Relaxed structures from a DFT study of HI adsorbed on Al-terminated Al3Ta(110) precovered with 6.5 I per nm²

They can include metastable forms and reference structures, such as a clean host or a free molecule. Learned potentials proposed many of the starting structures, and made any amorphous part.

A slab (Al66HI10Ta18), relaxed in rev-vdW-DF2 with the first 48 atoms held:
95
Lattice="10.8783 0 0 -2.7196 12.8247 0 0 0 27.5" pbc="T T F"
Al 1.36 2.138 6
Al 4.079 2.138 6
Al 6.799 2.138 6
Al 9.518 2.138 6
Al -1.36 6.412 6
Al 1.36 6.412 6
Al 4.079 6.412 6
Al 6.799 6.412 6
Al -1.36 10.687 6
Al 1.36 10.687 6
Al 4.079 10.687 6
Al 6.799 10.687 6
Al 0 0 7.36
Ta 2.72 0 7.36
Al 5.439 0 7.36
Ta 8.159 0 7.36
Ta 0 4.275 7.36
Al 2.72 4.275 7.36
Ta 5.439 4.275 7.36
Al 8.159 4.275 7.36
Al 0 8.55 7.36
Ta 2.72 8.55 7.36
Al 5.439 8.55 7.36
Ta 8.159 8.55 7.36
Al 1.36 2.138 8.72
Al 4.079 2.138 8.72
Al 6.799 2.138 8.72
Al 9.518 2.138 8.72
Al -1.36 6.412 8.72
Al 1.36 6.412 8.72
Al 4.079 6.412 8.72
Al 6.799 6.412 8.72
Al -1.36 10.687 8.72
Al 1.36 10.687 8.72
Al 4.079 10.687 8.72
Al 6.799 10.687 8.72
Ta 0 0 10.079
Al 2.72 0 10.079
Ta 5.439 0 10.079
Al 8.159 0 10.079
Al 0 4.275 10.079
Ta 2.72 4.275 10.079
Al 5.439 4.275 10.079
Ta 8.159 4.275 10.079
Ta 0 8.55 10.079
Al 2.72 8.55 10.079
Ta 5.439 8.55 10.079
Al 8.159 8.55 10.079
Al 1.372 2.146 11.431
Al 4.077 2.142 11.447
Al 6.79 2.128 11.417
Al 9.531 2.132 11.446
Al 1.347 6.418 11.446
Al 4.088 6.422 11.416
Al 6.802 6.409 11.448
Al 9.506 6.404 11.432
Al -1.359 10.687 11.384
Al 1.362 10.701 11.405
Al 6.797 10.673 11.406
Al 4.08 10.687 11.465
Ta 8.165 0.005 12.706
Ta 0 4.275 12.711
Ta 5.441 4.275 12.697
Ta 2.714 8.543 12.706
Ta 2.732 0.058 12.881
Ta 8.148 8.491 12.888
Al 5.466 0.019 12.997
Al -0.004 0.061 12.982
Al 8.161 4.228 12.965
Al 2.72 4.319 12.963
Al 0.006 8.488 12.984
Al 5.414 8.529 13
Al 1.458 10.577 14.019
Al -1.357 10.688 13.99
Al 6.703 10.798 14.023
Al 6.838 2.148 14.125
Al 4.042 6.399 14.122
Al 9.515 2.139 14.213
Al 1.314 2.251 14.174
Al -1.311 6.297 14.178
Al 1.367 6.405 14.21
Al 4.13 2.29 14.255
Al 6.751 6.257 14.259
Al 4.077 10.685 14.262
I 0.151 12.019 15.923
I 8.019 9.385 15.953
I 2.452 3.13 16.438
I 8.427 5.418 16.442
I 9.952 1.218 16.635
I 5.988 1.803 16.576
I 4.882 6.733 16.577
I 0.93 7.329 16.626
I 4.145 10.693 16.873
H 2.034 10.426 18.431
I 0.75 10.456 19.471

A slab (Al66HI10Ta18), relaxed in rev-vdW-DF2 with the first 48 atoms held:
95
Lattice="10.8783 0 0 -2.7196 12.8247 0 0 0 27.5" pbc="T T F"
Al 1.36 2.138 6
Al 4.079 2.138 6
Al 6.799 2.138 6
Al 9.518 2.138 6
Al -1.36 6.412 6
Al 1.36 6.412 6
Al 4.079 6.412 6
Al 6.799 6.412 6
Al -1.36 10.687 6
Al 1.36 10.687 6
Al 4.079 10.687 6
Al 6.799 10.687 6
Al 0 0 7.36
Ta 2.72 0 7.36
Al 5.439 0 7.36
Ta 8.159 0 7.36
Ta 0 4.275 7.36
Al 2.72 4.275 7.36
Ta 5.439 4.275 7.36
Al 8.159 4.275 7.36
Al 0 8.55 7.36
Ta 2.72 8.55 7.36
Al 5.439 8.55 7.36
Ta 8.159 8.55 7.36
Al 1.36 2.138 8.72
Al 4.079 2.138 8.72
Al 6.799 2.138 8.72
Al 9.518 2.138 8.72
Al -1.36 6.412 8.72
Al 1.36 6.412 8.72
Al 4.079 6.412 8.72
Al 6.799 6.412 8.72
Al -1.36 10.687 8.72
Al 1.36 10.687 8.72
Al 4.079 10.687 8.72
Al 6.799 10.687 8.72
Ta 0 0 10.079
Al 2.72 0 10.079
Ta 5.439 0 10.079
Al 8.159 0 10.079
Al 0 4.275 10.079
Ta 2.72 4.275 10.079
Al 5.439 4.275 10.079
Ta 8.159 4.275 10.079
Ta 0 8.55 10.079
Al 2.72 8.55 10.079
Ta 5.439 8.55 10.079
Al 8.159 8.55 10.079
Al 6.797 2.123 11.405
Al 9.518 2.137 11.384
Al 1.362 2.152 11.406
Al -1.348 6.42 11.431
Al 1.357 6.416 11.447
Al 4.071 6.403 11.417
Al 6.812 6.406 11.445
Al -1.372 10.693 11.447
Al 1.369 10.697 11.415
Al 4.082 10.684 11.448
Al 6.787 10.679 11.431
Al 4.079 2.138 11.465
Ta 5.446 4.282 12.707
Ta 2.719 8.55 12.697
Ta 8.159 8.55 12.711
Ta -0.005 12.819 12.706
Ta 0.012 4.334 12.888
Ta 5.429 12.768 12.882
Al 2.745 4.296 12.999
Al 8.154 4.337 12.983
Al 5.44 8.504 12.963
Al -0.001 8.596 12.964
Al 2.695 12.806 12.996
Al 8.165 12.763 12.983
Al 1.459 2.026 14.023
Al 9.518 2.136 13.99
Al 6.704 2.248 14.02
Al 4.117 6.426 14.126
Al 1.321 10.675 14.12
Al 6.793 6.42 14.209
Al 9.471 6.528 14.178
Al 6.846 10.573 14.172
Al -1.354 10.686 14.215
Al 4.084 2.139 14.262
Al 1.41 6.568 14.256
Al 4.031 10.532 14.257
I 8.009 0.808 15.927
I 0.144 3.439 15.951
I -0.258 7.403 16.442
I 5.718 9.694 16.441
I 7.239 5.494 16.624
I 3.289 6.096 16.584
I 2.184 11.024 16.568
I -1.779 11.602 16.64
I 4.013 2.129 16.874
H 6.133 2.435 18.43
I 7.4 2.354 19.486

A slab (Al66HI10Ta18), relaxed in rev-vdW-DF2 with the first 48 atoms held:
95
Lattice="10.8783 0 0 -2.7196 12.8247 0 0 0 27.5" pbc="T T F"
Al 1.36 2.138 6
Al 4.079 2.138 6
Al 6.799 2.138 6
Al 9.518 2.138 6
Al -1.36 6.412 6
Al 1.36 6.412 6
Al 4.079 6.412 6
Al 6.799 6.412 6
Al -1.36 10.687 6
Al 1.36 10.687 6
Al 4.079 10.687 6
Al 6.799 10.687 6
Al 0 0 7.36
Ta 2.72 0 7.36
Al 5.439 0 7.36
Ta 8.159 0 7.36
Ta 0 4.275 7.36
Al 2.72 4.275 7.36
Ta 5.439 4.275 7.36
Al 8.159 4.275 7.36
Al 0 8.55 7.36
Ta 2.72 8.55 7.36
Al 5.439 8.55 7.36
Ta 8.159 8.55 7.36
Al 1.36 2.138 8.72
Al 4.079 2.138 8.72
Al 6.799 2.138 8.72
Al 9.518 2.138 8.72
Al -1.36 6.412 8.72
Al 1.36 6.412 8.72
Al 4.079 6.412 8.72
Al 6.799 6.412 8.72
Al -1.36 10.687 8.72
Al 1.36 10.687 8.72
Al 4.079 10.687 8.72
Al 6.799 10.687 8.72
Ta 0 0 10.079
Al 2.72 0 10.079
Ta 5.439 0 10.079
Al 8.159 0 10.079
Al 0 4.275 10.079
Ta 2.72 4.275 10.079
Al 5.439 4.275 10.079
Ta 8.159 4.275 10.079
Ta 0 8.55 10.079
Al 2.72 8.55 10.079
Ta 5.439 8.55 10.079
Al 8.159 8.55 10.079
Al 1.372 2.145 11.433
Al 4.075 2.143 11.447
Al 6.791 2.129 11.421
Al 9.533 2.13 11.444
Al 1.348 6.416 11.445
Al 4.088 6.422 11.413
Al 6.8 6.411 11.449
Al 9.506 6.404 11.429
Al -1.36 10.687 11.384
Al 1.362 10.702 11.406
Al 6.796 10.673 11.405
Al 4.08 10.687 11.465
Ta 8.167 0.005 12.705
Ta 0.001 4.273 12.713
Ta 5.439 4.277 12.697
Ta 2.713 8.542 12.705
Ta 2.732 0.058 12.886
Ta 8.146 8.494 12.885
Al 5.466 0.021 13.001
Al -0.002 0.058 12.979
Al 8.158 4.228 12.965
Al 2.718 4.32 12.961
Al 0.005 8.487 12.987
Al 5.414 8.531 12.993
Al 1.457 10.572 14.022
Al -1.353 10.688 13.993
Al 6.703 10.802 14.022
Al 6.833 2.15 14.137
Al 4.036 6.401 14.114
Al 9.511 2.142 14.203
Al 1.312 2.249 14.184
Al 4.132 2.293 14.248
Al -1.317 6.299 14.163
Al 1.36 6.413 14.212
Al 6.754 6.254 14.267
Al 4.079 10.687 14.264
I 8.013 9.388 15.949
I 0.174 11.998 15.952
I 2.516 3.116 16.429
I 8.483 5.423 16.446
I 10.02 1.203 16.602
I 6.074 1.832 16.611
I 4.938 6.725 16.557
I 1.005 7.375 16.657
I 4.102 10.679 16.849
H 0.547 5.533 18.491
I 0.235 4.43 19.678

A slab (Al66HI10Ta18), relaxed in rev-vdW-DF2 with the first 48 atoms held:
95
Lattice="10.8783 0 0 -2.7196 12.8247 0 0 0 27.5" pbc="T T F"
Al 1.36 2.138 6
Al 4.079 2.138 6
Al 6.799 2.138 6
Al 9.518 2.138 6
Al -1.36 6.412 6
Al 1.36 6.412 6
Al 4.079 6.412 6
Al 6.799 6.412 6
Al -1.36 10.687 6
Al 1.36 10.687 6
Al 4.079 10.687 6
Al 6.799 10.687 6
Al 0 0 7.36
Ta 2.72 0 7.36
Al 5.439 0 7.36
Ta 8.159 0 7.36
Ta 0 4.275 7.36
Al 2.72 4.275 7.36
Ta 5.439 4.275 7.36
Al 8.159 4.275 7.36
Al 0 8.55 7.36
Ta 2.72 8.55 7.36
Al 5.439 8.55 7.36
Ta 8.159 8.55 7.36
Al 1.36 2.138 8.72
Al 4.079 2.138 8.72
Al 6.799 2.138 8.72
Al 9.518 2.138 8.72
Al -1.36 6.412 8.72
Al 1.36 6.412 8.72
Al 4.079 6.412 8.72
Al 6.799 6.412 8.72
Al -1.36 10.687 8.72
Al 1.36 10.687 8.72
Al 4.079 10.687 8.72
Al 6.799 10.687 8.72
Ta 0 0 10.079
Al 2.72 0 10.079
Ta 5.439 0 10.079
Al 8.159 0 10.079
Al 0 4.275 10.079
Ta 2.72 4.275 10.079
Al 5.439 4.275 10.079
Ta 8.159 4.275 10.079
Ta 0 8.55 10.079
Al 2.72 8.55 10.079
Ta 5.439 8.55 10.079
Al 8.159 8.55 10.079
Al 1.371 2.146 11.431
Al 4.078 2.139 11.444
Al 6.791 2.127 11.411
Al 9.531 2.132 11.449
Al 1.346 6.419 11.447
Al 4.087 6.422 11.417
Al 6.802 6.408 11.447
Al 9.507 6.405 11.433
Al -1.359 10.688 11.384
Al 1.361 10.702 11.405
Al 6.796 10.672 11.407
Al 4.079 10.687 11.464
Ta 8.164 0.007 12.704
Ta 0 4.276 12.714
Ta 5.439 4.273 12.698
Ta 2.711 8.546 12.704
Ta 2.73 0.06 12.886
Ta 8.146 8.491 12.889
Al 5.464 0.017 12.987
Al -0.006 0.065 12.986
Al 8.161 4.23 12.964
Al 2.719 4.321 12.97
Al 0.002 8.49 12.982
Al 5.412 8.532 12.996
Al 1.457 10.572 14.021
Al -1.37 10.688 13.99
Al 6.702 10.806 14.027
Al 6.842 2.146 14.109
Al 4.039 6.404 14.125
Al 9.516 2.136 14.223
Al 1.319 2.253 14.175
Al 4.122 2.285 14.249
Al -1.313 6.298 14.182
Al 1.365 6.413 14.212
Al 6.747 6.258 14.255
Al 4.08 10.69 14.264
I 0.137 11.981 15.935
I 7.983 9.376 15.953
I 8.408 5.411 16.441
I 5.872 1.81 16.534
I 2.341 3.214 16.471
I 4.864 6.737 16.583
I 0.897 7.362 16.621
I 9.878 1.209 16.654
I 4.046 10.705 16.848
H 2.513 1.485 18.55
I 2.769 0.339 19.704

A slab (Al66I9Ta18), relaxed in rev-vdW-DF2 with the first 48 atoms held:
93
Lattice="10.8783 0 0 -2.7196 12.8247 0 0 0 27.5" pbc="T T F"
Al 1.36 2.138 6
Al 4.079 2.138 6
Al 6.799 2.138 6
Al 9.518 2.138 6
Al -1.36 6.412 6
Al 1.36 6.412 6
Al 4.079 6.412 6
Al 6.799 6.412 6
Al -1.36 10.687 6
Al 1.36 10.687 6
Al 4.079 10.687 6
Al 6.799 10.687 6
Al 0 0 7.36
Ta 2.72 0 7.36
Al 5.439 0 7.36
Ta 8.159 0 7.36
Ta 0 4.275 7.36
Al 2.72 4.275 7.36
Ta 5.439 4.275 7.36
Al 8.159 4.275 7.36
Al 0 8.55 7.36
Ta 2.72 8.55 7.36
Al 5.439 8.55 7.36
Ta 8.159 8.55 7.36
Al 1.36 2.138 8.72
Al 4.079 2.138 8.72
Al 6.799 2.138 8.72
Al 9.518 2.138 8.72
Al -1.36 6.412 8.72
Al 1.36 6.412 8.72
Al 4.079 6.412 8.72
Al 6.799 6.412 8.72
Al -1.36 10.687 8.72
Al 1.36 10.687 8.72
Al 4.079 10.687 8.72
Al 6.799 10.687 8.72
Ta 0 0 10.079
Al 2.72 0 10.079
Ta 5.439 0 10.079
Al 8.159 0 10.079
Al 0 4.275 10.079
Ta 2.72 4.275 10.079
Al 5.439 4.275 10.079
Ta 8.159 4.275 10.079
Ta 0 8.55 10.079
Al 2.72 8.55 10.079
Ta 5.439 8.55 10.079
Al 8.159 8.55 10.079
Al 6.796 2.123 11.406
Al 9.519 2.138 11.384
Al 1.363 2.152 11.405
Al -1.348 6.42 11.431
Al 1.357 6.416 11.448
Al 4.071 6.403 11.416
Al 6.812 6.406 11.447
Al -1.373 10.693 11.447
Al 1.368 10.697 11.415
Al 4.081 10.684 11.448
Al 6.787 10.68 11.431
Al 4.08 2.137 11.466
Ta 5.446 4.281 12.704
Ta 2.72 8.55 12.696
Ta 8.159 8.55 12.712
Ta -0.006 12.818 12.704
Ta 0.013 4.334 12.887
Ta 5.427 12.768 12.887
Al 2.747 4.294 12.995
Al 8.154 4.336 12.983
Al 5.44 8.503 12.964
Al -0.001 8.595 12.965
Al 2.693 12.805 12.995
Al 8.163 12.762 12.985
Al 1.456 2.019 14.022
Al 9.517 2.138 13.994
Al 6.702 2.254 14.024
Al 4.119 6.423 14.122
Al 1.321 10.676 14.119
Al 6.795 6.412 14.213
Al 9.472 6.526 14.177
Al 6.845 10.573 14.176
Al -1.355 10.686 14.215
Al 4.077 2.139 14.264
Al 1.411 6.57 14.258
Al 4.032 10.53 14.261
I 0.164 3.442 15.95
I 7.998 0.832 15.952
I -0.271 7.407 16.442
I 5.716 9.691 16.443
I 7.228 5.491 16.637
I 3.277 6.097 16.577
I 2.174 11.007 16.571
I -1.776 11.604 16.64
I 4.084 2.138 16.848
